DFT results

At the r²SCAN+D3(BJ)-ATM level, a neutral O interstitial (O<sub>i</sub>) in BaVO<sub>2</sub>H [P4/mmm, no. 123] (30-atom host supercell) shows a density of states within about 0.4 eV of the Fermi level of 0.253 states/eV per atom, a spin polarisation near the Fermi level of 99.96 %, a net spin moment of the cell of 12 μB and a largest spin moment on one atom of 1.572 μB.